First-principles data

Crystal; System; Theory; Remark; ¹⁷O quadrupolar coupling constant C_Q [MHz]; η (EFG)
low-density amorphous InGaZnO₄ (5.24 g/cm³); "O atom (bonded to 1 In, 1 Ga and 1 Zn; to 1 In and 2 Ga without the defect; 1.82 Å from the defect) at an O vacancy (charge +2; the missing O was bonded to 1 Ga and 2 Zn; nearest metals Zn at 1.9 Å, Zn at 2.0 Å, Ga at 2.2 Å, Zn at 3.3 Å and Ga at 3.5 Å)"; r2SCAN; "such values missed their lab check; a learned potential made the glass"; 4.25; 0.57